LaLuAl2O6 (P4/mmm) / PBE / formation energy from the elements: -3.15 eV/atom
BInNSb (R3m) / PBE+D3(BJ) / atomic volume: 17.5 Å³ per atom
AgNi (R-3m) / MACE-MPA-0 (machine-learned potential) / shear modulus (VRH average): 48.37 GPa / Young's modulus (Voigt–Reuss–Hill average): 128.2 GPa / elastic constant C11: 215.3 GPa / elastic constant C12: 98.37 GPa / elastic constant C13: 69.52 GPa / elastic constant C33: 201.6 GPa
B2Te5 (I4/m) / PET-OMAD-S (machine-learned potential) / formation energy from the elements: 0.24 eV/atom
NiPt7 (P2/m), (001) biaxial strain, ε = -2% / PBEsol / atomic volume: 14.3 Å³ per atom
AlAsGaSb (P3m1), 4 GPa / PBEsol / unit-cell edge length a: 4.080 Å / unit-cell edge length c: 26.94 Å / ρ: 5.016 g/cm3 / mean distance to the closest neighbouring atom: 2.478 Å / distance from arsenic to the closest atom in its first coordination shell: 2.417 Å / maximum distance from As to its first-shell neighbors: 2.469 Å
ordered WGe0.5Si1.5 (Amm2) / PBEsol / average DOS within approximately ±0.2 eV of the Fermi level: 0.115 states/eV per atom
ordered WS0.5Se1.5, two-dimensional structure / PBEsol (remark: doubtful) / ionization energy: 5.11 eV
FeNi3 (R-3m) / r2SCAN / net spin moment: 1.21 Bohr magnetons per atom; vs experimental value: FeNi3 (Cu3Au type, Pm-3m): saturation moment per atom = 1.2 μB (ordered, approximate)
ReS4Ti (P-6m2) / rev-vdW-DF2 / unit-cell edge length a: 3.289 Å / unit-cell edge length c: 11.33 Å / ρ: 5.668 g/cm3 / mean distance to the closest neighbouring atom: 2.415 Å / distance from titanium to the closest atom in its first coordination shell: 2.426 Å / maximum distance from Ti to its first-shell neighbors: 2.426 Å
Ga3Al3Sb3Bi2As (Cm), at 3 GPa / PET-MAD-S 1.6 (machine-learned potential) / atomic volume: 27.4 Å³ per atom
MnBr2 (manganese dibromide) (C2/m) / vdW-DF-C09 / atomic volume: 25.1 Å³ per atom
rutile chromium(IV) oxide / vdW-DF-C09 / calculated band gap: 0.00 eV
cubic perovskite lanthanum aluminum oxide, +2% (111) biaxial strain, out-of-plane dimension fixed / PBEsol / mean distance to the closest neighbouring atom: 2.066 Å / distance from oxygen to the closest atom in its first coordination shell: 1.911 Å / maximum distance from O to its first-shell neighbors: 1.911 Å
ordered AlSb0.25As0.75 (P-43m) / PBEsol / elastic constant C44: 45.54 GPa / Voigt-Reuss-Hill Poisson ratio ν_VRH: 0.263 / empirically estimated Vickers hardness: 5.381 GPa / longitudinal sound speed in the polycrystalline material: 5.424 km/s / speed of sound (shear waves, polycrystal): 3.078 km/s / Debye temperature (elastic): 348.1 K
F5FeKRb (C2/m) / PBE+U / net spin moment: 0.00 Bohr magnetons per atom
anatase titania (I4_1/amd), +1% uniaxial deformation along [110] / HSE06 / calculated band gap: 3.56 eV; vs experimental value: unstrained TiO2 (anatase, I41/amd): band gap = 3.2 eV (bulk value)
InB4AlSb6 (Cm) / PET-OMAD-S (machine-learned potential) / shear modulus (VRH average): 38.37 GPa / Young's modulus (Voigt–Reuss–Hill average): 97.92 GPa / Voigt-Reuss-Hill Poisson ratio ν_VRH: 0.276 / empirically estimated Vickers hardness: 5.794 GPa / longitudinal sound speed in the polycrystalline material: 4.630 km/s / speed of sound (shear waves, polycrystal): 2.575 km/s
O6Pb2SnTi (Fm-3m), +2% uniaxial deformation along [110] / PBEsol / atomic volume: 12.9 Å³ per atom
Al4S2SeTe (P3m1) / SevenNet-0+D3(BJ) (machine-learned potential) / formation energy from the elements: -0.64 eV/atom
ScPb2TaS6 (Fm-3m) / PET-MAD-S 1.6 (machine-learned potential) / atomic volume: 23.2 Å³ per atom
ClNi3PY2 (R3m) / MACE-MPA-0 (machine-learned potential) (remark: doubtful: it relaxed to a cell whose proportions differ from the given one's by over 8%) / atomic volume: 17.9 Å³ per atom
CdHg2S3 (Cm) / Stillinger-Weber (force field) / B0: 66 GPa
AuF (gold monofluoride) (Fm-3m) / LDA / atomic volume: 14.5 Å³ per atom
KBiRu2O6 (Imm2), -1.5% uniaxial strain along [001] / r2SCAN / atomic volume: 12.1 Å³ per atom
NbO6Sr2Ti (P4/mmm), (001) biaxial strain, ε = +1.5% / PBEsol / atomic volume: 12.7 Å³ per atom
Pt2SnSi (Pmn21), +1% biaxial strain in the (001) plane / r2SCAN / maximum distance from Pt to its first-shell neighbors: 2.984 Å / strain along the (001) plane normal: -1.016 %
ordered Ge0.5Si0.5O2 (Pmn2_1) / LDA / calculated band gap: 2.83 eV
ordered W0.5Mo0.5Se2, two-dimensional structure, isotropic in-plane strain of +1% / r2SCAN / mean distance to the closest neighbouring atom: 2.538 Å / thickness between the outermost atoms: 3.297 Å / distance from molybdenum to the closest atom in its first coordination shell: 2.541 Å / maximum distance from Mo to its first-shell neighbors: 2.547 Å
MoNb2S8W (P-6m2), +0.5% uniaxial deformation along [11-20] / r2SCAN+rVV10 (remark: doubtful) / average DOS within approximately ±0.4 eV of the Fermi level: 0.345 states/eV per atom
Au3BrCl2IRb (P4/mmm) / PET-OMat-S (machine-learned potential) (remark: doubtful: it relaxed to a cell whose proportions differ from the given one's by over 8%) / shear modulus (VRH average): 5.19 GPa / Young's modulus (Voigt–Reuss–Hill average): 14.14 GPa / elastic constant C11: 77.29 GPa / elastic constant C12: 42.25 GPa / elastic constant C13: 5.00 GPa / elastic constant C33: 4.64 GPa
CrF4Mn (Cmmm) / PET-OMat-S (machine-learned potential) / atomic volume: 13.6 Å³ per atom